DFT results

| Compound | Case | Method | Remark | Length of the hop over the barrier [Å] | Largest net move of an atom of the glass in the hop over the barrier [Å] | Barrier of that single hop from its shallower side (at coarser settings) [eV] | Barrier of that single hop from its deeper side (at coarser settings) [eV] |
|---|---|---|---|---|---|---|---|
| SiO2 with an amorphous structure | one Ne atom, at one supercell's bottleneck, ringed by 9 Si and 9 O atoms and centred 2.22 Å from the nearest atom of the empty host, with a closest Ne–O contact of 2.41 Å | r²SCAN+rVV10 | a learned potential made the glass | 4.8 | 0.1 | 0.41 | 0.42 |